formula, case, functional, "change in perpendicular dipole moment per cell from the starting surface to the end of the step (positive towards the vacuum, any evolved gas removed) [e Å]"
α-cristobalite SiO2(101) slab terminated by 4.9 single Si–OH groups per nm² of surface, "etch step (*O)SiF3 + HCl(g) + H2O(g) → *OH + H2O(g) + SiClF3(g) (HCl breaking the last Si-O back bond, with H2O as the proton's relay; once the site has reacted with 2 HF), cell area 1.63 nm²", r²SCAN+rVV10, -0.15